amorphous indium gallium zinc oxide with an atomic ratio of In:Ga:Zn = 3:1:1, 42 In atoms, defect-free, quenched sample 6
functional: r2SCAN meta-GGA
remark: such values missed their lab check, which had only other elements; a learned potential made the glass
mean size of the quadrupole coupling C_Q of ¹¹⁵In (over all): 204 MHz
mean size of the quadrupole coupling C_Q of ¹¹⁵In (over the 18 bonded to 5 O): 233 MHz
mean size of the quadrupole coupling C_Q of ¹¹⁵In (over the 23 bonded to 6 O): 179 MHz

amorphous In-Ga-Zn oxide (In:Ga:Zn = 2:3:1), 24 In atoms, defect-free, quenched sample 4
functional: HSE06 on r²SCAN geometries
remark: such values missed their lab check, which had only other elements; a learned potential made the glass
mean size of the quadrupole coupling C_Q of ¹¹⁵In (over all): 231 MHz
mean size of the quadrupole coupling C_Q of ¹¹⁵In (over the 17 bonded to 5 O): 235 MHz
mean size of the quadrupole coupling C_Q of ¹¹⁵In (over the 6 bonded to 6 O): 204 MHz

a-InGaO (In:Ga = 1:1), 36 In atoms, defect-free, quenched sample 6
functional: r2SCAN meta-GGA
remark: such values missed their lab check, which had only other elements; a learned potential made the glass
mean size of the quadrupole coupling C_Q of ¹¹⁵In (over all): 218 MHz
mean size of the quadrupole coupling C_Q of ¹¹⁵In (over the 19 bonded to 5 O): 226 MHz
mean size of the quadrupole coupling C_Q of ¹¹⁵In (over the 15 bonded to 6 O): 202 MHz